Calculations on a Si atom (bonded to 3 O at 1.64 Å; 0.0 Å from the defect's centre; 5.9 Å into the amorphous SiO2 from the interface) at a Si dangling bond (backed by three O) (charge 0; spin moment 1 μB; 5.9 Å into the amorphous SiO2 from the interface) in a stack of nitrided SiO₂ film on the Si(001) substrate with hybrid DFT (HSE06) (remark: one small model of the interface) yield a ground-state Si partial charge from intrinsic atomic orbitals of 1.37 e.